Relaxed structures from a DFT study of an adlayer of EtCp on Rh(100)

They can include metastable forms and reference structures, such as a clean host or a free molecule. Learned potentials proposed many of the starting structures, and made any amorphous part.

A slab (C7H9Rh125), relaxed in rev-vdW-DF2 with the first 75 atoms held:
141
Lattice="13.4753 0 0 0 13.4753 0 0 0 27.5" pbc="T T F"
Rh 0 0 6
Rh 2.695 0 6
Rh 5.39 0 6
Rh 8.085 0 6
Rh 10.78 0 6
Rh 0 2.695 6
Rh 2.695 2.695 6
Rh 5.39 2.695 6
Rh 8.085 2.695 6
Rh 10.78 2.695 6
Rh 0 5.39 6
Rh 2.695 5.39 6
Rh 5.39 5.39 6
Rh 8.085 5.39 6
Rh 10.78 5.39 6
Rh 0 8.085 6
Rh 2.695 8.085 6
Rh 5.39 8.085 6
Rh 8.085 8.085 6
Rh 10.78 8.085 6
Rh 0 10.78 6
Rh 2.695 10.78 6
Rh 5.39 10.78 6
Rh 8.085 10.78 6
Rh 10.78 10.78 6
Rh 1.348 1.348 7.906
Rh 4.043 1.348 7.906
Rh 6.738 1.348 7.906
Rh 9.433 1.348 7.906
Rh 12.128 1.348 7.906
Rh 1.348 4.043 7.906
Rh 4.043 4.043 7.906
Rh 6.738 4.043 7.906
Rh 9.433 4.043 7.906
Rh 12.128 4.043 7.906
Rh 1.348 6.738 7.906
Rh 4.043 6.738 7.906
Rh 6.738 6.738 7.906
Rh 9.433 6.738 7.906
Rh 12.128 6.738 7.906
Rh 1.348 9.433 7.906
Rh 4.043 9.433 7.906
Rh 6.738 9.433 7.906
Rh 9.433 9.433 7.906
Rh 12.128 9.433 7.906
Rh 1.348 12.128 7.906
Rh 4.043 12.128 7.906
Rh 6.738 12.128 7.906
Rh 9.433 12.128 7.906
Rh 12.128 12.128 7.906
Rh 0 0 9.811
Rh 2.695 0 9.811
Rh 5.39 0 9.811
Rh 8.085 0 9.811
Rh 10.78 0 9.811
Rh 0 2.695 9.811
Rh 2.695 2.695 9.811
Rh 5.39 2.695 9.811
Rh 8.085 2.695 9.811
Rh 10.78 2.695 9.811
Rh 0 5.39 9.811
Rh 2.695 5.39 9.811
Rh 5.39 5.39 9.811
Rh 8.085 5.39 9.811
Rh 10.78 5.39 9.811
Rh 0 8.085 9.811
Rh 2.695 8.085 9.811
Rh 5.39 8.085 9.811
Rh 8.085 8.085 9.811
Rh 10.78 8.085 9.811
Rh 0 10.78 9.811
Rh 2.695 10.78 9.811
Rh 5.39 10.78 9.811
Rh 8.085 10.78 9.811
Rh 10.78 10.78 9.811
Rh 1.348 1.35 11.742
Rh 4.043 1.344 11.726
Rh 6.74 1.345 11.728
Rh 9.433 1.346 11.738
Rh 12.132 1.348 11.741
Rh 1.349 4.043 11.746
Rh 4.042 4.041 11.724
Rh 6.738 4.042 11.726
Rh 9.431 4.045 11.74
Rh 12.133 4.049 11.72
Rh 1.336 6.726 11.748
Rh 4.04 6.74 11.727
Rh 6.739 6.739 11.729
Rh 9.433 6.739 11.738
Rh 12.127 6.735 11.748
Rh 1.35 9.429 11.727
Rh 4.043 9.432 11.731
Rh 6.736 9.433 11.732
Rh 9.429 9.432 11.726
Rh 12.127 9.43 11.725
Rh 1.348 12.128 11.727
Rh 4.044 12.125 11.73
Rh 6.737 12.126 11.731
Rh 9.431 12.128 11.728
Rh 12.127 12.127 11.725
Rh 5.39 0.001 13.557
Rh 8.085 0 13.557
Rh 2.724 2.691 13.557
Rh 5.393 2.693 13.556
Rh 8.07 2.692 13.555
Rh 10.797 2.702 13.596
Rh 13.466 2.69 13.608
Rh 2.723 5.392 13.551
Rh 5.391 5.39 13.557
Rh 8.067 5.391 13.553
Rh 10.775 5.377 13.604
Rh -0.001 8.112 13.553
Rh 2.694 8.085 13.558
Rh 5.389 8.082 13.557
Rh 8.085 8.085 13.557
Rh 10.774 8.108 13.555
Rh 0.001 10.779 13.557
Rh 2.692 10.778 13.556
Rh 5.389 10.78 13.558
Rh 8.087 10.78 13.557
Rh 10.78 10.78 13.557
Rh -0.001 13.454 13.556
Rh 2.697 13.468 13.553
Rh 10.777 13.458 13.553
Rh 0.022 5.409 13.659
C 11.419 3.224 15.567
C 11.177 4.683 15.591
C 12.891 2.999 15.653
C 0.034 4.333 15.668
C 12.483 5.342 15.659
H 2.012 1.814 15.836
H 1.041 4.503 16.048
H 13.097 0.896 16.057
H 10.756 2.56 16.139
H 10.308 5.09 16.119
H 12.616 6.349 16.056
C 13.41 1.858 16.513
C 1.435 1.846 16.783
H 1.76 2.735 17.346
H 1.715 0.957 17.365
H 12.872 1.911 17.481

A slab (C7H9Rh125), relaxed in rev-vdW-DF2 with the first 75 atoms held:
141
Lattice="13.4753 0 0 0 13.4753 0 0 0 27.5" pbc="T T F"
Rh 0 0 6
Rh 2.695 0 6
Rh 5.39 0 6
Rh 8.085 0 6
Rh 10.78 0 6
Rh 0 2.695 6
Rh 2.695 2.695 6
Rh 5.39 2.695 6
Rh 8.085 2.695 6
Rh 10.78 2.695 6
Rh 0 5.39 6
Rh 2.695 5.39 6
Rh 5.39 5.39 6
Rh 8.085 5.39 6
Rh 10.78 5.39 6
Rh 0 8.085 6
Rh 2.695 8.085 6
Rh 5.39 8.085 6
Rh 8.085 8.085 6
Rh 10.78 8.085 6
Rh 0 10.78 6
Rh 2.695 10.78 6
Rh 5.39 10.78 6
Rh 8.085 10.78 6
Rh 10.78 10.78 6
Rh 1.348 1.348 7.906
Rh 4.043 1.348 7.906
Rh 6.738 1.348 7.906
Rh 9.433 1.348 7.906
Rh 12.128 1.348 7.906
Rh 1.348 4.043 7.906
Rh 4.043 4.043 7.906
Rh 6.738 4.043 7.906
Rh 9.433 4.043 7.906
Rh 12.128 4.043 7.906
Rh 1.348 6.738 7.906
Rh 4.043 6.738 7.906
Rh 6.738 6.738 7.906
Rh 9.433 6.738 7.906
Rh 12.128 6.738 7.906
Rh 1.348 9.433 7.906
Rh 4.043 9.433 7.906
Rh 6.738 9.433 7.906
Rh 9.433 9.433 7.906
Rh 12.128 9.433 7.906
Rh 1.348 12.128 7.906
Rh 4.043 12.128 7.906
Rh 6.738 12.128 7.906
Rh 9.433 12.128 7.906
Rh 12.128 12.128 7.906
Rh 0 0 9.811
Rh 2.695 0 9.811
Rh 5.39 0 9.811
Rh 8.085 0 9.811
Rh 10.78 0 9.811
Rh 0 2.695 9.811
Rh 2.695 2.695 9.811
Rh 5.39 2.695 9.811
Rh 8.085 2.695 9.811
Rh 10.78 2.695 9.811
Rh 0 5.39 9.811
Rh 2.695 5.39 9.811
Rh 5.39 5.39 9.811
Rh 8.085 5.39 9.811
Rh 10.78 5.39 9.811
Rh 0 8.085 9.811
Rh 2.695 8.085 9.811
Rh 5.39 8.085 9.811
Rh 8.085 8.085 9.811
Rh 10.78 8.085 9.811
Rh 0 10.78 9.811
Rh 2.695 10.78 9.811
Rh 5.39 10.78 9.811
Rh 8.085 10.78 9.811
Rh 10.78 10.78 9.811
Rh 1.344 1.345 11.725
Rh 4.042 1.348 11.725
Rh 9.432 1.347 11.73
Rh 12.126 1.346 11.731
Rh 6.738 1.352 11.729
Rh 1.346 4.04 11.737
Rh 4.043 4.044 11.746
Rh 9.428 4.041 11.727
Rh 12.127 4.041 11.728
Rh 6.724 4.057 11.75
Rh 1.344 6.737 11.739
Rh 4.049 6.731 11.722
Rh 6.739 6.741 11.746
Rh 9.432 6.738 11.724
Rh 12.127 6.738 11.726
Rh 1.348 9.432 11.74
Rh 4.046 9.43 11.743
Rh 6.739 9.433 11.738
Rh 9.434 9.437 11.725
Rh 12.13 9.434 11.729
Rh 1.346 12.125 11.728
Rh 4.042 12.126 11.726
Rh 6.74 12.128 11.728
Rh 9.434 12.13 11.731
Rh 12.127 12.128 11.732
Rh 0.002 0 13.557
Rh 8.082 0.002 13.557
Rh 10.78 0.001 13.558
Rh 2.683 2.671 13.552
Rh 5.391 2.666 13.555
Rh 8.087 2.696 13.557
Rh 10.778 2.698 13.556
Rh 13.472 2.694 13.557
Rh 2.694 5.395 13.593
Rh 8.111 5.39 13.553
Rh 10.78 5.39 13.557
Rh 13.457 5.387 13.553
Rh 2.709 8.063 13.602
Rh 5.387 8.092 13.604
Rh 8.114 8.092 13.553
Rh 10.782 8.086 13.556
Rh 13.46 8.086 13.555
Rh 0.001 10.779 13.558
Rh 2.693 10.795 13.556
Rh 5.392 10.799 13.552
Rh 8.086 10.781 13.557
Rh 10.781 10.779 13.557
Rh 2.695 13.474 13.557
Rh 5.39 13.472 13.557
Rh 5.402 5.369 13.678
C 3.151 5.957 15.597
C 3.278 7.433 15.568
C 4.722 7.747 15.607
C 4.507 5.383 15.714
C 5.445 6.48 15.682
H 4.146 3.286 15.995
H 2.313 5.496 16.134
H 6.468 6.408 16.054
H 2.568 8.05 16.134
H 5.088 8.644 16.116
H 5.822 3.787 16.292
C 4.771 4.086 16.439
C 4.468 4.201 17.942
H 3.412 4.454 18.117
H 4.677 3.247 18.447
H 5.088 4.98 18.409

A slab (C7H9Rh125), relaxed in rev-vdW-DF2 with the first 75 atoms held:
141
Lattice="13.4753 0 0 0 13.4753 0 0 0 27.5" pbc="T T F"
Rh 0 0 6
Rh 2.695 0 6
Rh 5.39 0 6
Rh 8.085 0 6
Rh 10.78 0 6
Rh 0 2.695 6
Rh 2.695 2.695 6
Rh 5.39 2.695 6
Rh 8.085 2.695 6
Rh 10.78 2.695 6
Rh 0 5.39 6
Rh 2.695 5.39 6
Rh 5.39 5.39 6
Rh 8.085 5.39 6
Rh 10.78 5.39 6
Rh 0 8.085 6
Rh 2.695 8.085 6
Rh 5.39 8.085 6
Rh 8.085 8.085 6
Rh 10.78 8.085 6
Rh 0 10.78 6
Rh 2.695 10.78 6
Rh 5.39 10.78 6
Rh 8.085 10.78 6
Rh 10.78 10.78 6
Rh 1.348 1.348 7.906
Rh 4.043 1.348 7.906
Rh 6.738 1.348 7.906
Rh 9.433 1.348 7.906
Rh 12.128 1.348 7.906
Rh 1.348 4.043 7.906
Rh 4.043 4.043 7.906
Rh 6.738 4.043 7.906
Rh 9.433 4.043 7.906
Rh 12.128 4.043 7.906
Rh 1.348 6.738 7.906
Rh 4.043 6.738 7.906
Rh 6.738 6.738 7.906
Rh 9.433 6.738 7.906
Rh 12.128 6.738 7.906
Rh 1.348 9.433 7.906
Rh 4.043 9.433 7.906
Rh 6.738 9.433 7.906
Rh 9.433 9.433 7.906
Rh 12.128 9.433 7.906
Rh 1.348 12.128 7.906
Rh 4.043 12.128 7.906
Rh 6.738 12.128 7.906
Rh 9.433 12.128 7.906
Rh 12.128 12.128 7.906
Rh 0 0 9.811
Rh 2.695 0 9.811
Rh 5.39 0 9.811
Rh 8.085 0 9.811
Rh 10.78 0 9.811
Rh 0 2.695 9.811
Rh 2.695 2.695 9.811
Rh 5.39 2.695 9.811
Rh 8.085 2.695 9.811
Rh 10.78 2.695 9.811
Rh 0 5.39 9.811
Rh 2.695 5.39 9.811
Rh 5.39 5.39 9.811
Rh 8.085 5.39 9.811
Rh 10.78 5.39 9.811
Rh 0 8.085 9.811
Rh 2.695 8.085 9.811
Rh 5.39 8.085 9.811
Rh 8.085 8.085 9.811
Rh 10.78 8.085 9.811
Rh 0 10.78 9.811
Rh 2.695 10.78 9.811
Rh 5.39 10.78 9.811
Rh 8.085 10.78 9.811
Rh 10.78 10.78 9.811
Rh 4.045 1.348 11.729
Rh 6.739 1.347 11.74
Rh 9.436 1.343 11.744
Rh 12.128 1.346 11.739
Rh 1.349 1.352 11.725
Rh 1.348 4.044 11.731
Rh 4.042 4.043 11.732
Rh 6.735 4.039 11.728
Rh 9.431 4.04 11.726
Rh 12.13 4.042 11.728
Rh 1.347 6.737 11.73
Rh 4.04 6.736 11.731
Rh 6.734 6.734 11.724
Rh 9.431 6.738 11.725
Rh 12.127 6.742 11.73
Rh 1.344 9.431 11.726
Rh 4.043 9.431 11.728
Rh 6.737 9.429 11.736
Rh 9.435 9.435 11.746
Rh 12.116 9.447 11.75
Rh 1.348 12.129 11.723
Rh 4.043 12.128 11.726
Rh 6.734 12.127 11.739
Rh 9.439 12.123 11.72
Rh 12.131 12.132 11.744
Rh 0.029 0.007 13.552
Rh 2.696 0 13.556
Rh 5.375 0 13.555
Rh 10.778 0.01 13.608
Rh 0 2.696 13.557
Rh 2.695 2.693 13.557
Rh 5.391 2.694 13.558
Rh 8.082 2.71 13.556
Rh 10.781 2.715 13.552
Rh 2.694 5.391 13.558
Rh 5.392 5.389 13.557
Rh 8.085 5.388 13.557
Rh 10.78 5.386 13.558
Rh 13.471 5.392 13.557
Rh 0.002 8.085 13.556
Rh 2.694 8.088 13.556
Rh 5.387 8.084 13.556
Rh 8.072 8.062 13.55
Rh 10.776 8.059 13.558
Rh 0.027 10.781 13.551
Rh 2.696 10.78 13.557
Rh 5.374 10.777 13.554
Rh 8.091 10.781 13.593
Rh 8.097 13.449 13.604
Rh 10.795 10.761 13.673
C 8.597 11.3 15.595
C 8.645 12.781 15.566
C 10.068 13.17 15.607
C 9.986 10.798 15.723
C 10.859 11.949 15.679
H 9.995 8.645 15.82
H 11.891 11.94 16.03
H 10.389 0.617 16.101
H 12.44 9.387 16.057
H 7.793 10.798 16.149
H 7.9 13.355 16.132
C 10.296 9.511 16.456
C 11.742 9.338 16.911
H 9.622 9.459 17.333
H 11.875 8.359 17.391
H 12.033 10.113 17.636

A slab (C7H9Rh125), relaxed in rev-vdW-DF2 with the first 75 atoms held:
141
Lattice="13.4753 0 0 0 13.4753 0 0 0 27.5" pbc="T T F"
Rh 0 0 6
Rh 2.695 0 6
Rh 5.39 0 6
Rh 8.085 0 6
Rh 10.78 0 6
Rh 0 2.695 6
Rh 2.695 2.695 6
Rh 5.39 2.695 6
Rh 8.085 2.695 6
Rh 10.78 2.695 6
Rh 0 5.39 6
Rh 2.695 5.39 6
Rh 5.39 5.39 6
Rh 8.085 5.39 6
Rh 10.78 5.39 6
Rh 0 8.085 6
Rh 2.695 8.085 6
Rh 5.39 8.085 6
Rh 8.085 8.085 6
Rh 10.78 8.085 6
Rh 0 10.78 6
Rh 2.695 10.78 6
Rh 5.39 10.78 6
Rh 8.085 10.78 6
Rh 10.78 10.78 6
Rh 1.348 1.348 7.906
Rh 4.043 1.348 7.906
Rh 6.738 1.348 7.906
Rh 9.433 1.348 7.906
Rh 12.128 1.348 7.906
Rh 1.348 4.043 7.906
Rh 4.043 4.043 7.906
Rh 6.738 4.043 7.906
Rh 9.433 4.043 7.906
Rh 12.128 4.043 7.906
Rh 1.348 6.738 7.906
Rh 4.043 6.738 7.906
Rh 6.738 6.738 7.906
Rh 9.433 6.738 7.906
Rh 12.128 6.738 7.906
Rh 1.348 9.433 7.906
Rh 4.043 9.433 7.906
Rh 6.738 9.433 7.906
Rh 9.433 9.433 7.906
Rh 12.128 9.433 7.906
Rh 1.348 12.128 7.906
Rh 4.043 12.128 7.906
Rh 6.738 12.128 7.906
Rh 9.433 12.128 7.906
Rh 12.128 12.128 7.906
Rh 0 0 9.811
Rh 2.695 0 9.811
Rh 5.39 0 9.811
Rh 8.085 0 9.811
Rh 10.78 0 9.811
Rh 0 2.695 9.811
Rh 2.695 2.695 9.811
Rh 5.39 2.695 9.811
Rh 8.085 2.695 9.811
Rh 10.78 2.695 9.811
Rh 0 5.39 9.811
Rh 2.695 5.39 9.811
Rh 5.39 5.39 9.811
Rh 8.085 5.39 9.811
Rh 10.78 5.39 9.811
Rh 0 8.085 9.811
Rh 2.695 8.085 9.811
Rh 5.39 8.085 9.811
Rh 8.085 8.085 9.811
Rh 10.78 8.085 9.811
Rh 0 10.78 9.811
Rh 2.695 10.78 9.811
Rh 5.39 10.78 9.811
Rh 8.085 10.78 9.811
Rh 10.78 10.78 9.811
Rh 1.347 1.346 11.724
Rh 4.045 1.346 11.726
Rh 12.126 1.349 11.747
Rh 6.741 1.351 11.743
Rh 9.44 1.355 11.721
Rh 1.343 4.042 11.729
Rh 4.043 4.045 11.728
Rh 6.738 4.044 11.738
Rh 9.429 4.045 11.744
Rh 1.348 6.737 11.73
Rh 4.041 6.739 11.732
Rh 6.733 6.739 11.725
Rh 9.432 6.738 11.723
Rh 12.13 6.734 11.727
Rh 1.349 9.43 11.731
Rh 4.042 9.432 11.732
Rh 6.737 9.435 11.729
Rh 9.433 9.433 11.726
Rh 12.13 9.433 11.728
Rh 1.351 12.124 11.724
Rh 4.046 12.126 11.728
Rh 6.739 12.129 11.74
Rh 9.434 12.124 11.739
Rh 12.131 12.127 11.736
Rh 12.113 4.029 11.751
Rh 2.697 -0.001 13.557
Rh 8.111 0.015 13.603
Rh 10.778 0.004 13.594
Rh 0.027 2.691 13.555
Rh 2.699 2.695 13.557
Rh 5.371 2.697 13.552
Rh 8.08 2.692 13.601
Rh 0 5.392 13.556
Rh 2.693 5.386 13.557
Rh 5.389 5.391 13.557
Rh 8.078 5.418 13.552
Rh 10.779 5.416 13.552
Rh 2.695 8.084 13.558
Rh 5.392 8.086 13.557
Rh 8.085 8.086 13.556
Rh 10.781 8.086 13.557
Rh 13.473 8.084 13.556
Rh 0.001 10.777 13.556
Rh 2.696 10.782 13.557
Rh 5.392 10.781 13.558
Rh 8.085 10.766 13.556
Rh 10.783 10.763 13.554
Rh 0.024 13.461 13.551
Rh 5.376 13.473 13.556
Rh 10.801 2.712 13.685
C 10.242 0.486 15.597
C 8.764 0.589 15.563
C 8.427 2.027 15.602
C 10.794 1.853 15.736
C 9.681 2.77 15.691
H 12.944 1.762 15.822
H 7.522 2.379 16.107
H 9.725 3.798 16.051
H 12.322 4.241 16.055
H 10.712 13.135 16.145
H 8.16 13.344 16.131
C 12.097 2.106 16.461
C 12.338 3.544 16.911
H 12.118 1.435 17.341
H 13.324 3.632 17.389
H 11.579 3.874 17.636

A slab (C7H9Rh125), relaxed in rev-vdW-DF2 with the first 75 atoms held:
141
Lattice="13.4753 0 0 0 13.4753 0 0 0 27.5" pbc="T T F"
Rh 0 0 6
Rh 2.695 0 6
Rh 5.39 0 6
Rh 8.085 0 6
Rh 10.78 0 6
Rh 0 2.695 6
Rh 2.695 2.695 6
Rh 5.39 2.695 6
Rh 8.085 2.695 6
Rh 10.78 2.695 6
Rh 0 5.39 6
Rh 2.695 5.39 6
Rh 5.39 5.39 6
Rh 8.085 5.39 6
Rh 10.78 5.39 6
Rh 0 8.085 6
Rh 2.695 8.085 6
Rh 5.39 8.085 6
Rh 8.085 8.085 6
Rh 10.78 8.085 6
Rh 0 10.78 6
Rh 2.695 10.78 6
Rh 5.39 10.78 6
Rh 8.085 10.78 6
Rh 10.78 10.78 6
Rh 1.348 1.348 7.906
Rh 4.043 1.348 7.906
Rh 6.738 1.348 7.906
Rh 9.433 1.348 7.906
Rh 12.128 1.348 7.906
Rh 1.348 4.043 7.906
Rh 4.043 4.043 7.906
Rh 6.738 4.043 7.906
Rh 9.433 4.043 7.906
Rh 12.128 4.043 7.906
Rh 1.348 6.738 7.906
Rh 4.043 6.738 7.906
Rh 6.738 6.738 7.906
Rh 9.433 6.738 7.906
Rh 12.128 6.738 7.906
Rh 1.348 9.433 7.906
Rh 4.043 9.433 7.906
Rh 6.738 9.433 7.906
Rh 9.433 9.433 7.906
Rh 12.128 9.433 7.906
Rh 1.348 12.128 7.906
Rh 4.043 12.128 7.906
Rh 6.738 12.128 7.906
Rh 9.433 12.128 7.906
Rh 12.128 12.128 7.906
Rh 0 0 9.811
Rh 2.695 0 9.811
Rh 5.39 0 9.811
Rh 8.085 0 9.811
Rh 10.78 0 9.811
Rh 0 2.695 9.811
Rh 2.695 2.695 9.811
Rh 5.39 2.695 9.811
Rh 8.085 2.695 9.811
Rh 10.78 2.695 9.811
Rh 0 5.39 9.811
Rh 2.695 5.39 9.811
Rh 5.39 5.39 9.811
Rh 8.085 5.39 9.811
Rh 10.78 5.39 9.811
Rh 0 8.085 9.811
Rh 2.695 8.085 9.811
Rh 5.39 8.085 9.811
Rh 8.085 8.085 9.811
Rh 10.78 8.085 9.811
Rh 0 10.78 9.811
Rh 2.695 10.78 9.811
Rh 5.39 10.78 9.811
Rh 8.085 10.78 9.811
Rh 10.78 10.78 9.811
Rh 1.347 1.345 11.73
Rh 9.431 1.349 11.727
Rh 12.13 1.347 11.727
Rh 4.044 1.35 11.729
Rh 6.737 1.351 11.73
Rh 1.352 4.042 11.724
Rh 4.045 4.043 11.731
Rh 6.738 4.044 11.732
Rh 9.43 4.048 11.727
Rh 12.128 4.044 11.724
Rh 1.348 6.737 11.737
Rh 4.043 6.736 11.729
Rh 6.742 6.736 11.728
Rh 12.129 6.74 11.747
Rh 9.446 6.751 11.749
Rh 1.349 9.431 11.742
Rh 4.044 9.433 11.724
Rh 6.74 9.434 11.725
Rh 9.434 9.434 11.746
Rh 12.122 9.427 11.722
Rh 1.346 12.127 11.742
Rh 4.042 12.129 11.726
Rh 6.737 12.131 11.724
Rh 9.43 12.128 11.735
Rh 12.126 12.129 11.742
Rh 10.771 0.02 13.549
Rh 0 0.024 13.569
Rh 2.704 0 13.552
Rh 5.392 -0.001 13.556
Rh 8.082 0.002 13.556
Rh 0.001 2.701 13.555
Rh 2.693 2.695 13.557
Rh 5.39 2.695 13.558
Rh 8.088 2.697 13.557
Rh 10.78 2.696 13.557
Rh 0.008 5.366 13.552
Rh 2.696 5.389 13.557
Rh 5.392 5.393 13.557
Rh 8.087 5.392 13.559
Rh 10.781 5.364 13.553
Rh 0.015 8.09 13.603
Rh 2.716 8.085 13.552
Rh 5.391 8.085 13.557
Rh 8.061 8.088 13.553
Rh 2.713 10.783 13.556
Rh 5.389 10.782 13.556
Rh 8.06 10.788 13.554
Rh 10.787 10.794 13.603
Rh 13.459 10.758 13.602
Rh 10.763 8.072 13.659
C 13.169 8.797 15.592
C 12.919 10.266 15.621
C 11.438 10.428 15.6
C 11.88 8.11 15.654
C 10.831 9.095 15.657
H 0.373 13.066 15.674
H 11.77 7.095 16.038
H 0.569 8.395 16.115
H 9.832 8.924 16.06
H 10.974 11.265 16.133
H 1.35 10.885 16.401
C 0.282 11.085 16.595
C 0.031 12.587 16.625
H 12.446 12.842 16.764
H 0.607 13.067 17.428
H 0.075 10.676 17.606

A slab (C14H18Rh125), relaxed in rev-vdW-DF2 with the first 75 atoms held:
157
Lattice="13.4753 0 0 0 13.4753 0 0 0 27.5" pbc="T T F"
Rh 0 0 6
Rh 2.695 0 6
Rh 5.39 0 6
Rh 8.085 0 6
Rh 10.78 0 6
Rh 0 2.695 6
Rh 2.695 2.695 6
Rh 5.39 2.695 6
Rh 8.085 2.695 6
Rh 10.78 2.695 6
Rh 0 5.39 6
Rh 2.695 5.39 6
Rh 5.39 5.39 6
Rh 8.085 5.39 6
Rh 10.78 5.39 6
Rh 0 8.085 6
Rh 2.695 8.085 6
Rh 5.39 8.085 6
Rh 8.085 8.085 6
Rh 10.78 8.085 6
Rh 0 10.78 6
Rh 2.695 10.78 6
Rh 5.39 10.78 6
Rh 8.085 10.78 6
Rh 10.78 10.78 6
Rh 1.348 1.348 7.906
Rh 4.043 1.348 7.906
Rh 6.738 1.348 7.906
Rh 9.433 1.348 7.906
Rh 12.128 1.348 7.906
Rh 1.348 4.043 7.906
Rh 4.043 4.043 7.906
Rh 6.738 4.043 7.906
Rh 9.433 4.043 7.906
Rh 12.128 4.043 7.906
Rh 1.348 6.738 7.906
Rh 4.043 6.738 7.906
Rh 6.738 6.738 7.906
Rh 9.433 6.738 7.906
Rh 12.128 6.738 7.906
Rh 1.348 9.433 7.906
Rh 4.043 9.433 7.906
Rh 6.738 9.433 7.906
Rh 9.433 9.433 7.906
Rh 12.128 9.433 7.906
Rh 1.348 12.128 7.906
Rh 4.043 12.128 7.906
Rh 6.738 12.128 7.906
Rh 9.433 12.128 7.906
Rh 12.128 12.128 7.906
Rh 0 0 9.811
Rh 2.695 0 9.811
Rh 5.39 0 9.811
Rh 8.085 0 9.811
Rh 10.78 0 9.811
Rh 0 2.695 9.811
Rh 2.695 2.695 9.811
Rh 5.39 2.695 9.811
Rh 8.085 2.695 9.811
Rh 10.78 2.695 9.811
Rh 0 5.39 9.811
Rh 2.695 5.39 9.811
Rh 5.39 5.39 9.811
Rh 8.085 5.39 9.811
Rh 10.78 5.39 9.811
Rh 0 8.085 9.811
Rh 2.695 8.085 9.811
Rh 5.39 8.085 9.811
Rh 8.085 8.085 9.811
Rh 10.78 8.085 9.811
Rh 0 10.78 9.811
Rh 2.695 10.78 9.811
Rh 5.39 10.78 9.811
Rh 8.085 10.78 9.811
Rh 10.78 10.78 9.811
Rh 1.343 1.35 11.734
Rh 6.738 1.346 11.749
Rh 9.431 1.348 11.747
Rh 12.113 1.34 11.741
Rh 4.039 1.351 11.74
Rh 1.347 4.043 11.725
Rh 4.042 4.044 11.725
Rh 6.735 4.042 11.722
Rh 9.432 4.042 11.723
Rh 12.128 4.042 11.724
Rh 1.347 6.738 11.724
Rh 4.043 6.738 11.723
Rh 6.74 6.738 11.722
Rh 9.434 6.737 11.724
Rh 12.129 6.737 11.725
Rh 1.362 9.44 11.741
Rh 4.045 9.433 11.747
Rh 6.737 9.434 11.749
Rh 9.436 9.43 11.739
Rh 12.132 9.43 11.734
Rh 1.347 12.125 11.735
Rh 4.038 12.12 11.715
Rh 6.737 12.128 11.747
Rh 9.437 12.135 11.715
Rh 12.128 12.131 11.735
Rh 0.001 0.005 13.548
Rh -0.001 10.775 13.548
Rh 2.698 0.001 13.598
Rh 2.692 2.712 13.553
Rh 5.39 2.713 13.554
Rh 8.079 2.721 13.554
Rh 10.78 2.723 13.551
Rh 13.472 2.702 13.552
Rh 0 5.39 13.554
Rh 2.694 5.389 13.557
Rh 5.391 5.39 13.556
Rh 8.084 5.39 13.556
Rh 10.781 5.391 13.557
Rh 0.003 8.078 13.552
Rh 2.695 8.057 13.551
Rh 5.396 8.059 13.554
Rh 8.085 8.067 13.554
Rh 10.783 8.068 13.553
Rh 5.382 10.789 13.605
Rh 8.124 10.789 13.595
Rh 10.776 10.777 13.599
Rh 5.351 13.468 13.596
Rh 8.094 13.467 13.603
Rh 10.803 0.021 13.663
Rh 2.671 10.759 13.662
C 10.266 11.149 15.642
C 8.784 11.308 15.558
C 5.005 11.512 15.592
C 8.477 12.757 15.592
C 4.679 12.956 15.558
C 3.194 13.095 15.642
C 3.744 10.78 15.669
C 2.657 11.721 15.67
C 10.822 12.515 15.671
C 9.75 13.472 15.67
H 0.572 0.746 15.81
H 12.877 9.994 15.824
H 9.834 1.016 16.047
H 3.673 9.758 16.042
H 5.284 0.189 16.142
H 2.925 1.694 16.149
H 10.509 9.069 16.138
H 8.169 10.609 16.142
H 5.895 11.155 16.12
H 1.669 11.493 16.071
H 11.815 12.728 16.067
H 7.593 13.127 16.12
C 2.627 0.704 16.546
C 10.816 10.053 16.544
C 1.119 0.67 16.773
C 12.322 10.069 16.783
H 12.647 10.988 17.296
H 0.8 13.218 17.275
H 0.8 1.518 17.396
H 12.626 9.212 17.401
H 3.136 0.61 17.527
H 10.3 10.145 17.521
